amorphous Al2O3 on an amorphous SiO2 substrate, O atom (bonded to 1 H at 0.97 Å and 2 Al at 1.86 Å; bonded to the added H; 3.1 Å into the amorphous Al2O3 from the interface) at interstitial H (charge +1; 4.0 Å into the amorphous Al2O3 from the interface) in a stack / HSE06 (remark: one small model of the interface) / q_O (IAO, ground state) -0.77 e
HfO2/Si(001) stack, O atom (bonded to 3 Hf at 2.09 to 2.12 Å; 3.2 Å from the defect's centre; 2.4 Å into the amorphous HfO2 from the interface) at a Si dangling bond (backed by three Si) with added Cl (charge 0; 0.3 Å into the amorphous HfO2 from the interface) in a stack / HSE06 (remark: one small model of the interface) / q_O (IAO, ground state) -0.81 e
amorphous Al2O3 on an amorphous InGaZn4O7 substrate, O atom (bonded to 2 Al at 1.84 to 1.85 Å and 1 In at 2.13 Å; 3.7 Å from the defect's centre; 1.6 Å into the amorphous Al2O3 from the interface) at an O vacancy with added 2 H (charge +4; 0.3 Å into the amorphous InGaZn4O7 from the interface) in a stack / HSE06 (remark: one small model of the interface; includes a wider rearrangement of the stack; atoms move off their sites; the passivant doesn't stay bonded at the defect) / q_O (IAO, ground state) -0.87 e
amorphous Al2O3 on amorphous InGaZnO4, O atom (bonded to 3 Al at 1.81 to 1.88 Å; 0.6 Å into the amorphous Al2O3 from the interface) in a stack / HSE06 (remark: one small model of the interface) / q_O (IAO, ground state) -0.89 e
amorphous SiO2 on amorphous InGaZnO4 (model 2), O atom (bonded to 1 Ga at 1.89 Å, 1 Zn at 2.19 Å and 2 In at 2.22 to 2.25 Å; 6.9 Å into the amorphous InGaZnO4 from the interface) in a stack / HSE06 (remark: one small model of the interface) / q_O (IAO, ground state) -0.90 e
film of Al2O3 on SiO2-covered Si(001), O atom (bonded to 2 Al at 1.70 to 1.73 Å with an angle of 151°; 1.2 Å into the amorphous Al2O3 from the SiO2/Al2O3 interface nearest the channel's upper face) in a stack / HSE06 (remark: one small model of the interface) / q_O (IAO, ground state) -0.93 e
amorphous HfO2 on amorphous InGa3Zn2O8, O atom (bonded to 1 Ga at 1.84 Å, 2 Zn at 2.00 to 2.05 Å and 1 In at 2.16 Å; 3.6 Å into the amorphous InGa3Zn2O8 from the interface) in a stack / HSE06 (remark: one small model of the interface) / q_O (IAO, ground state) -1.03 e
amorphous ZrO2 on an amorphous Al2O3 substrate, O atom (bonded to 2 Al at 1.75 to 1.81 Å and 1 Zr at 2.11 Å; 2.2 Å from the defect's centre; 1.2 Å into the amorphous Al2O3 from the interface) at interstitial H (charge -1; 0.1 Å into the amorphous Al2O3 from the interface) in a stack / HSE06 (remark: one small model of the interface) / q_O (IAO, ground state) -0.87 e
Al-doped HfO2/SiO2 on Si(001), O atom (bonded to 3 Hf at 2.00 to 2.08 Å; 1.0 Å into the amorphous HfO2 from the SiO2/HfO2 interface nearest the channel's lower face) in a stack / HSE06 (remark: one small model of the interface) / q_O (IAO, ground state) -0.74 e
amorphous HfO2 on amorphous In3GaZn2O8, O atom (bonded to 1 Ga at 1.82 Å, 2 Zn at 2.04 to 2.09 Å and 1 In at 2.11 Å; 6.9 Å into the amorphous In3GaZn2O8 from the interface) in a stack / HSE06 (remark: one small model of the interface) / q_O (IAO, ground state) -0.99 e
amorphous HfO2 on single-layer MoS2, O atom (bonded to 4 Hf at 2.12 to 2.43 Å; 3.1 Å into the amorphous HfO2 from the interface) in a stack / HSE06 on HSE06+D3(BJ) geometries (remark: one small model of the interface) / q_O (IAO, ground state) -0.81 e
nitrided SiO2/Si(001), O atom (bonded to 2 Si at 1.62 to 1.65 Å with an angle of 153°; 3.1 Å from the defect's centre; 0.9 Å into the amorphous SiO2 from the interface) at an N dangling bond (backed by two Si) with S in place of the N (charge 0; 2.1 Å into the amorphous SiO2 from the interface) in a stack / HSE06 (remark: one small model of the interface) / q_O (IAO, ground state) -0.90 e
SiO2 on Si0.75Ge0.25(001) strained to Si, O atom (bonded to 2 Si at 1.61 Å with an angle of 144°; 5.7 Å into the amorphous SiO2 from the interface) in a stack / HSE06 (remark: one small model of the interface; the alloy is an ordered stand-in) / q_O (IAO, ground state) -0.93 e
amorphous HfO2 on an amorphous SiO2 substrate, O atom (bonded to 1 Si at 1.62 Å and 1 Hf at 1.97 Å with an angle of 132°; 2.4 Å from the defect's centre; 1.5 Å into the amorphous SiO2 from the interface) at interstitial H (charge -1; 2.3 Å into the amorphous SiO2 from the interface) in a stack / HSE06 (remark: one small model of the interface) / q_O (IAO, ground state) -0.85 e
HfO2/Ge(001) stack, O atom (bonded to 1 Ge at 1.74 Å and 2 Hf at 2.18 to 2.20 Å; 1.1 Å into the amorphous HfO2 from the interface) in a stack / HSE06 (remark: one small model of the interface) / q_O (IAO, ground state) -0.80 e
amorphous HfO2 on an amorphous InGaZnO4 substrate, O atom (bonded to 1 Ga at 1.89 Å, 1 Zn at 1.90 Å and 2 In at 2.24 to 2.38 Å; 6.4 Å into the amorphous InGaZnO4 from the interface) in a stack / HSE06 (remark: one small model of the interface) / q_O (IAO, ground state) -0.92 e
amorphous Al2O3 on an amorphous InGa3Zn2O8 substrate, O atom (bonded to 3 Al at 1.75 to 1.96 Å; 2.3 Å from the defect's centre; 5.4 Å into the amorphous Al2O3 from the interface) at an O vacancy (charge +2; 5.2 Å into the amorphous Al2O3 from the interface) in a stack / HSE06 (remark: one small model of the interface) / q_O (IAO, ground state) -0.88 e
Si4O5N2/Si(001) stack, O atom (bonded to 2 Si at 1.64 to 1.67 Å with an angle of 119°; 0.3 Å from the defect's centre; 1.3 Å into the amorphous Si4O5N2 from the interface) at an N vacancy (charge +1; 1.0 Å into the amorphous Si4O5N2 from the interface) in a stack / HSE06 (remark: one small model of the interface; atoms move off their sites) / q_O (IAO, ground state) -0.90 e
amorphous SiO2 on β-Ga2O3(010), O atom (bonded to 1 Si at 1.65 Å and 2 Ga at 1.93 to 1.99 Å; 0.8 Å into the β-Ga2O3 from the interface) in a stack / HSE06 (remark: one small model of the interface) / q_O (IAO, ground state) -0.81 e
4H-SiC(11-20) with an overlayer of SiO2, O atom (bonded to 2 Si at 1.62 to 1.63 Å with an angle of 139°; 3.2 Å from the defect's centre; 3.5 Å into the amorphous SiO2 from the interface) at interstitial C (charge -1; spin moment 1 μB; 4.5 Å into the amorphous SiO2 from the interface) in a stack / HSE06 (remark: one small model of the interface) / q_O (IAO, ground state) -0.92 e
amorphous Y2O3 on amorphous SiO2, O atom (bonded to 1 Si at 1.65 Å and 2 Y at 2.25 to 2.28 Å; 1.0 Å into the amorphous Y2O3 from the interface) in a stack / HSE06 (remark: one small model of the interface) / q_O (IAO, ground state) -0.89 e
amorphous-Al2O3/β-Ga2O3(-201) stack, O atom (bonded to 3 Al at 1.76 to 1.93 Å; 5.0 Å into the amorphous Al2O3 from the interface) in a stack / HSE06 (remark: one small model of the interface; the glass has partly ordered) / q_O (IAO, ground state) -0.90 e
amorphous HfO2 on an amorphous Al2O3 substrate, O atom (bonded to 1 Al at 1.78 Å and 3 Hf at 2.02 to 2.76 Å; 2.2 Å from the defect's centre; 0.5 Å into the amorphous HfO2 from the interface) at an O vacancy (charge 0; 1.7 Å into the amorphous HfO2 from the interface) in a stack / HSE06 (remark: one small model of the interface) / q_O (IAO, ground state) -0.82 e
amorphous La2O3 on an amorphous SiO2 substrate, O atom (bonded to 4 La at 2.23 to 2.73 Å; 1.6 Å into the amorphous La2O3 from the interface) in a stack / HSE06 (remark: one small model of the interface) / q_O (IAO, ground state) -0.72 e
In0.5Ga0.5As(110)–Al2O3 interface structure, O atom (bonded to 2 Al at 1.66 to 1.68 Å with an angle of 137°; 3.0 Å into the amorphous Al2O3 from the interface) in a stack / HSE06 (remark: one small model of the interface; the alloy is an ordered stand-in) / q_O (IAO, ground state) -0.96 e
GaN(0001)–Al2O3 interface structure, O atom (bonded to 3 Al at 1.76 to 1.85 Å; 5.2 Å into the amorphous Al2O3 from the interface at the Ga face (0001) of GaN) in a stack / HSE06 (remark: one small model of the interface; the glass has partly ordered) / q_O (IAO, ground state) -0.89 e
Al2O3/Ge(001) stack, O atom (bonded to 3 Al at 1.76 to 2.04 Å; 1.5 Å into the amorphous Al2O3 from the interface) in a stack / HSE06 (remark: one small model of the interface) / q_O (IAO, ground state) -0.94 e
orthorhombic-phase (100) Hf0.5Zr0.5O2 on top of a-SiO2, O atom (bonded to 2 Zr at 2.01 to 2.20 Å and 1 Hf at 2.11 Å; 3.0 Å from the defect's centre; 1.8 Å into the orthorhombic Hf0.5Zr0.5O2 from the interface) at an O vacancy (charge -1; spin moment 1 μB; 0.3 Å into the orthorhombic Hf0.5Zr0.5O2 from the interface) in a stack / HSE06 (remark: one small model of the interface; the alloy is an ordered stand-in) / q_O (IAO, ground state) -0.78 e
ZnO(11-20) with an amorphous Al2O3 overlayer, O atom (bonded to 4 Zn at 1.97 to 1.98 Å; 5.6 Å into the ZnO from the interface) in a stack / HSE06 (remark: one small model of the interface) / q_O (IAO, ground state) -1.45 e
amorphous SiO2 on rutile SnO2(101), O atom (bonded to 1 Si at 1.63 Å and 1 Sn at 1.94 Å with an angle of 114°; at the interface) in a stack / HSE06 (remark: one small model of the interface) / q_O (IAO, ground state) -0.89 e
amorphous HfO2 on an amorphous InGaZn4O7 substrate, O atom (bonded to 3 Zn at 1.95 to 2.13 Å and 1 In at 2.18 Å; 5.5 Å into the amorphous InGaZn4O7 from the interface) in a stack / HSE06 (remark: one small model of the interface) / q_O (IAO, ground state) -1.23 e